Q: What does PBEsol give for a Hf-for-Zr substitution (HfZr) in MgZrAu6 (C2/m) (1/4 substitution)?
A: The substitution energy is 0.09 eV.

Q: What does PET-OMat-S (machine-learned potential) give for a Li-for-Ag substitution (LiAg) (12-fold site) in Sr2Pt5Ag5 (Pmmm) (1/10 substitution)?
A: The substitution energy is -0.67 eV.